{"formula": "reaction Ir(C2H4)2(Cp)* → Ir(C2H4)2* + (Cp)* on Ir(111) precovered with 1.2 (Cp) per nm²", "case": "1.61 nm² cell", "xc": "RPBE//rev-vdW-DF2", "remark": "DFT didn't follow the whole path; the reactant is unbound in this method, so this means little", "Ea from the adsorbed reactant [eV]": 1.63}
{"formula": "dissociation of adsorbed CH3CH2OH to adsorbed CH3CH2O and H on Rh(111) with 1.9 preadsorbed acetylacetonate ligands per nm²", "case": "1.57 nm² cell, acac: acetylacetonate", "xc": "optB88-vdW//rev-vdW-DF2", "remark": "the same calculation in rev-vdW-DF2 missed its lab check on clean surfaces' barriers; the barrier may be too high, as the path starts above the reactants' lowest state", "Ea from the adsorbed reactant [eV]": 1.03, "reverse barrier height, Eb,rev, from products at infinite separation on the surface [eV]": 0.85}